Calculated properties

Formula; Theory; Remark; Electron barrier [eV]; Hole barrier [eV]
W5Si3(100) contact on Sc2O3(100); r²SCAN+rVV10 with HSE06 band edges; this method failed a lab check: a barrier's change between two metals on one substrate; 1.46; 4.22
HfW2(111) contact on CsICl2(01-12); r²SCAN+rVV10 with HSE06 band edges; this method failed a lab check: a barrier's change between two metals on one substrate; 2.01; 1.20
TaSi2(0001) contact on cubic ZrO2(111); r²SCAN+rVV10 with HSE06 band edges; this method failed a lab check: a barrier's change between two metals on one substrate; 1.24; 3.75
AlSb(001)/LaSi interface; r²SCAN with HSE06 band edges; "this method failed a lab check: a barrier's change between two contacts on one III–V crystal; this method failed a lab check: a barrier's change between two nitrides or other such compounds on Si or Ge"; 0.659; 0.912